Calculated properties

1. RuSi [Pm-3m], interstitial Cl diffusion, highest saddle point along the three-dimensional migration path, Cl adjacent to 4 Si and 2 Ru: DFT-r2SCAN closest Cl-Si contact 2.07 angstrom, closest Cl-Ru contact 2.09 angstrom, shortest distance from Cl to any Ru site of the undistorted host lattice 1.51 angstrom, Cl hop length 2.06 angstrom